Eu2LiGe3 (C2/m, #12) was studied in r2SCAN meta-GGA, where its formation energy from the elements equals -0.7 eV/atom.
Within PBEsol against the same mixture, Ru3ThSi2 (P6/mmm, #191) (compare: mixture) is found to have an energy above the competing phase assemblage at the GGA-PBEsol level of 47 meV per atom.